Calculated properties

compound	space group	system	method	remark	result
monoclinic Ti3Nb2C4	C2/m	B substitutional on C (next to 1 Nb and 5 Ti), 1 in every 12 substituted	HSE06	doubtful: it includes the strain energy of another functional's geometry	energy of substitution 1.0 eV
tetragonal Ti8GaC4	I4/m	-	PBEsol	-	bulk modulus K 153 GPa